DFT results

HSE06 predicts that trigonal Sn4TaS10 (No. 164) has a calculated band gap of 0.00 eV.

r²SCAN+rVV10 gives Sn2SiSSe5 (P3m1) a density of 5.287 g/cm³, a mean distance to the nearest neighbour of 2.608 Å, a lattice constant a of 3.681 Å, a lattice constant c of 18.53 Å and a mean distance from the Si site to its 6 nearest neighbours of 2.490 Å.

rVV10 predicts that triclinic C22H18O2 (No. 2) (external pressure of 2 GPa) (remark: doubtful) has a hole mass (harmonic mean over directions) of 3.535 m_e.

HSE06 predicts that monoclinic VNb2ZrN4 (No. 10) (ferromagnetic) has a calculated band gap of 0.00 eV.

LDA predicts that cubic PbSnV6 (No. 200) has a volume of 14.6 Å³ per atom.

PBEsol predicts that trigonal RuRb2F6 (No. 164) (lattice parameters set to Cs2RuF6 values) has a mean distance to the nearest neighbour of 2.191 Å and a mean distance from the Rb site to its 12 nearest neighbours of 3.142 Å.

AM05 gives trigonal FeBaSbO6 (No. 149) (lattice parameters set to BaRuSbO6 values) a largest spin moment on one atom of 2.291 μB.

r2SCAN predicts that tetragonal USbAs (No. 129) has a density of states within about 0.2 eV of the Fermi level of 1.042 states/eV per atom, a spin polarisation near the Fermi level of 58.82 % and a largest spin moment on one atom of 1.961 μB.

MS-B86bl gives C3H4I2O2 (P21/c) (at 1 GPa) a calculated smallest direct gap of 3.070 eV.

EV93 gives orthorhombic CoVSi (No. 62) (shear strain of +3.6% between the [100] and [010] directions) a density of states within about 0.4 eV of the Fermi level of 0.717 states/eV per atom.

r2SCAN gives monoclinic Al8AsP3Sb4 (No. 5) (remark: doubtful) an electron effective mass of 0.33 electron masses.

HSE06+D3(BJ) gives monoclinic ReVSe4 (No. 8) (external pressure of 6 GPa) a density of states within about 0.2 eV of the Fermi level of 0.229 states/eV per atom.

HSE06+D3 predicts that monoclinic In2Sc2SeS5 (No. 8) has a calculated smallest direct gap of 1.990 eV.

r2SCAN predicts that cubic rhodium aluminide (RhAl) (No. 198) (lattice parameters set to PdAl values) has a mean distance to the nearest neighbour of 2.536 Å and a mean distance from the Rh site to its 13 nearest neighbours of 2.784 Å.

LDA predicts that orthorhombic Mo5TaTi (No. 42) has a calculated band gap of 0.00 eV.

Experimentally, unstrained PbTe (rocksalt, Fm-3m) has a smallest direct gap of 0.32 eV (300 K). HSE06 predicts that rock-salt lead telluride (No. 225) (shear strain of +2.4% between the [110] and [001] directions) has a calculated smallest direct gap of 1.164 eV, an energy relative to the unstrained cell of 0.975 meV/atom and a shear stress of 0.377 GPa.

PBEsol gives trigonal Sn2In3Pd4Sb (No. 156) a calculated band gap of 0.00 eV.

AM05 gives monoclinic SnCdPb6Se8 (No. 10) a calculated band gap of 0.18 eV.

r2SCAN predicts that rhombohedral AlCu2Sr2 (No. 166) ((0001) plane strained biaxially by +1.2%) has a lattice constant a of 4.319 Å, a lattice constant c of 27.82 Å, a density of 3.649 g/cm³, a mean distance to the nearest neighbour of 2.695 Å, a shortest distance from Cu to its first shell of neighbours of 2.525 Å and a longest distance from Cu to its first shell of neighbours of 2.615 Å.

HSE06 gives rhombohedral Ag3K3SbAs (No. 160) (external pressure of 1.5 GPa) a calculated smallest direct gap of 1.779 eV and a median energy of the optical transitions of 3.688 eV.

PBEsol predicts that In7AlSb8 (Pmm2) (-3% uniaxial strain along [001]) has a volume of 25.9 Å³ per atom.

PET-OMat-S (machine-learned potential) predicts that DyNbO4 (C2/c) has a volume of 12.7 Å³ per atom.

B1WC gives Li2MgSiS4 (I-4) (+2% biaxial strain in the (001) plane, other dimensions held) a calculated smallest direct gap of 4.703 eV.

HSE06 gives orthorhombic PbSnFe (No. 46) (spin polarisation off) a volume of 19.2 Å³ per atom.